DFT results

When AuGaSnS4 [I-4] is calculated with PET-OMAD-S (machine-learned potential), the ΔH_f is -0.38 eV/atom. We ran DFT (r2SCAN) on SrPdO3 [C2/m] (+2% biaxial strain in the (010) plane, other dimensions held) and found that its strain-induced change in total energy is 8.490 meV atom⁻¹ and its average in-plane stress (σ_xx + σ_yy)/2 (tensile > 0) is 4.793 GPa.